According to RPBE//r2SCAN+rVV10, the reaction Ga(SCH3)3* → Ga vacancy + Ga(SCH3)3(g) at a top Ga atom (originally bonded to 3 F and 2 O) on fluorine-passivated β-Ga2O3(010) with 11.6 fluorine atoms per nm² (1.37 nm² cell) (remark: not checked against measurements; a state may be metastable; the surface is metastable, as it has a lower form) has a ΔE_des of the etch product of 1.39 eV.
According to RPBE//r2SCAN+rVV10, the reaction Ni(CH3)2* → Ni vacancy + Ni(CH3)2(g) at a top Ni atom (originally bonded to 5 Cl) on NiCl2(10-14) (1.44 nm² cell) (remark: not checked against measurements; another spin state is close in energy; includes a rearrangement of the surface; its electronic state is in doubt) has a ΔE_des of the etch product of 1.14 eV.
According to rev-vdW-DF2//r2SCAN+rVV10, the reaction Mg(OH)* + Cl* → Mg vacancy + MgCl(OH)(g) at a top Mg atom (originally bonded to 5 Cl) on MgCl2(10-14) facet (1.56 nm² cell) (remark: not checked against measurements) has a ΔE_des of the etch product of 3.87 eV.
According to rev-vdW-DF2//r2SCAN+rVV10, the reaction Al(Me2amd)* + 2 F* → AlF2(Me2amd)(g) (Me2amd = N,N'-dimethylacetamidinate) at the added Al atom (originally bonded to 5 F) on α-AlF3(01-12) with a single AlF3 ad-unit (1.92 nm² cell) (remark: not checked against measurements; a state may be metastable) has a ΔE_des of the etch product of 2.52 eV.
According to r2SCAN+rVV10, the reaction Zr(hfac)* + 3 F* → ZrF3(hfac)(g) at the added Zr atom (originally bonded to 6 F) on (100) surface of β-ZrF4 with one ZrF4 unit added (1.54 nm² cell) (remark: not checked against measurements) has a ΔE_des of the etch product of 2.51 eV.
According to HSE06-D3(BJ)//r2SCAN+rVV10, the reaction HfI2* + 2 F* → Hf vacancy + HfF2I2(g) at a top Hf atom (originally bonded to 6 F) on HfF4(100) facet (1.52 nm² cell) (remark: not checked against measurements; a state may be metastable) has a ΔE_des of the etch product of 3.16 eV.
At the ωB97M-V//r2SCAN+rVV10 level, the reaction In(OCH3)* + 2 F* → In vacancy + InF2(OCH3)(g) at a top In atom (originally bonded to 3 O and 3 F) on F-covered bixbyite In2O3(111) with 3.4 F atoms per nm² (1.78 nm² cell) (remark: not checked against measurements) shows a ΔE_des of the etch product of 6.96 eV.
According to ωB97M-V//r2SCAN+rVV10, the reaction TiCl4* → Ti vacancy + TiCl4(g) at a top Ti atom (originally bonded to 4 O and 2 F) on fluorinated anatase TiO2(101) with an F coverage of 10.3 nm⁻² (1.16 nm² cell) (remark: not checked against measurements; a state may be metastable) has a ΔE_des of the etch product of 2.11 eV.
At the r2SCAN+rVV10 level, the reaction Al(dmae)2* + F* → Al vacancy + AlF(dmae)2(g) (dmae = 2-dimethylaminoethoxide) at a top Al atom (originally bonded to 3 O and 3 F) on surface-fluorinated α-Al2O3(0001), 15.3 F nm⁻² (1.37 nm² cell) (remark: not checked against measurements; a state may be metastable) shows a ΔE_des of the etch product of 3.15 eV.
At the ωB97M-V//r2SCAN+rVV10 level, the reaction HfH4* → Hf vacancy + HfH4(g) at a top Hf atom (originally bonded to 5 F and 1 O) on amorphous HfO2 (6.7 F nm⁻²) (1.19 nm² cell) (remark: not checked against measurements; one patch of a glass that a learned potential made; the surface is metastable, as it has a lower form) shows a ΔE_des of the etch product of 5.26 eV.
According to r2SCAN+rVV10, the reaction IrCl2(PMe3)* → IrCl2(PMe3)(g) at the added Ir atom (originally bonded to 3 Ir) on Ir(111) with an adatom (1.59 nm² cell) (remark: not checked against measurements; a state may be metastable) has a ΔE_des of the etch product of 4.18 eV.
At the r2SCAN+rVV10 level, the reaction ScCl3* → Sc vacancy + ScCl3(g) at a top Sc atom (originally bonded to 6 F) on ScF3(100) at its sixfold site (1.62 nm² cell) (remark: not checked against measurements; a state may be metastable; includes a rearrangement of the surface; the vacancy's form may be peculiar to r2SCAN+rVV10) shows a ΔE_des of the etch product of 4.28 eV.
According to ωB97M-V//r2SCAN+rVV10, the reaction ZnCl2(CO)2* + 2 H* (on O) → Zn vacancy holding 2 H + ZnCl2(CO)2(g) at a top Zn atom (originally bonded to 3 O) on bare (10-10) surface of wurtzite ZnO (1.34 nm² cell) (remark: not checked against measurements; a state may be metastable) has a ΔE_des of the etch product of 3.09 eV.
At the RPBE//r2SCAN+rVV10 level, the reaction Sr* + 2 F* → Sr vacancy + SrF2(g) at a top Sr atom (originally bonded to 7 F) on SrF2(111) facet (1.29 nm² cell) (remark: not checked against measurements) shows a ΔE_des of the etch product of 5.05 eV.
At the HSE06-D3(BJ)//r2SCAN+rVV10 level, the reaction ZrCl4* → Zr vacancy + ZrCl4(g) at a top Zr atom (originally bonded to already come out onto the surface, 6.4 Å from its site, and has 6 F) on fluorinated monoclinic ZrO2(-111), with 18.0 F per nm² (in a rebuilt form of the surface, 1.33 nm² cell) (remark: not checked against measurements; a state may be metastable; the surface has many rebuilt forms, and lower ones may exist; the surface is metastable, as it has a lower form) shows a ΔE_des of the etch product of 2.19 eV.
According to HSE06-D3(BJ)//r2SCAN+rVV10, the reaction Al(TMEDA)* + 3 F* → Al vacancy + AlF3(TMEDA)(g) (TMEDA = tetramethylethylenediamine) at a top Al atom (originally bonded to 4 F and 2 O) on AlOF (amorphous) (in a rebuilt form of the surface, 1.39 nm² cell) (remark: not checked against measurements; a state may be metastable; one site of one small amorphous model) has a ΔE_des of the etch product of 4.64 eV.
At the r2SCAN+rVV10 level, the reaction In(acac)* + 2 F* → In vacancy + InF2(acac)(g) at a top In atom (originally bonded to 6 F) on InF3(01-12) facet (1.17 nm² cell) (remark: not checked against measurements) shows a ΔE_des of the etch product of 4.54 eV.
At the r2SCAN+rVV10 level, the reaction Cd(CH3COO)* + F* → Cd vacancy + CdF(CH3COO)(g) at a top Cd atom (originally bonded to 7 F) on CdF2(111) facet (1.50 nm² cell) (remark: not checked against measurements) shows a ΔE_des of the etch product of 4.73 eV.
According to r2SCAN+rVV10, the reaction LaCl2* + F* → La vacancy + LaFCl2(g) at a top La atom (originally bonded to 9 F) on LaF3(0001) (1.33 nm² cell) (remark: not checked against measurements) has a ΔE_des of the etch product of 6.64 eV.
At the rev-vdW-DF2//r2SCAN+rVV10 level, the reaction Cu(hfac)2* → Cu(hfac)2(g) at the added Cu atom (originally bonded to 3 Cu) on (111) surface of copper with one adatom (1.37 nm² cell) (remark: not checked against measurements; a state may be metastable; crowded by its periodic images) shows a ΔE_des of the etch product of 1.61 eV.
At the r2SCAN+rVV10 level, the reaction GaCl* + 2 F* → Ga vacancy + GaF2Cl(g) at a top Ga atom (originally bonded to 5 F) on GaF3(01-12) at its fivefold site (2.01 nm² cell) (remark: not checked against measurements; a state may be metastable) shows a ΔE_des of the etch product of 4.39 eV.
According to r2SCAN+rVV10, the reaction Zr(NH3)* + 4 F* → Zr vacancy + ZrF4(NH3)(g) at a top Zr atom (originally bonded to already come out onto the surface, 6.4 Å from its site, and has 6 F) on fluorinated m-ZrO2(-111) with 18.0 F/nm² (in a rebuilt form of the surface, 1.33 nm² cell) (remark: not checked against measurements; includes a rearrangement of the surface; the surface has many rebuilt forms, and lower ones may exist; the surface is metastable, as it has a lower form) has a ΔE_des of the etch product of 2.93 eV.
According to ωB97M-V//r2SCAN+rVV10, the reaction Hf(HCOO)3* + F* → Hf vacancy + HfF(HCOO)3(g) at a top Hf atom (originally bonded to 6 F) on amorphous HfF4 (1.39 nm² cell) (remark: not checked against measurements; one site of one small amorphous model) has a ΔE_des of the etch product of 4.10 eV.
At the RPBE//r2SCAN+rVV10 level, the reaction Cu(tfac)* + H* (on O) → Cu vacancy holding 1 H + Cu(tfac)(g) (tfac = trifluoroacetylacetonate) at a top Cu atom (originally bonded to 1 O) on (111)-oriented Cu2O with a clean surface (1.24 nm² cell) (remark: not checked against measurements; its electronic state is in doubt) shows a ΔE_des of the etch product of 0.94 eV.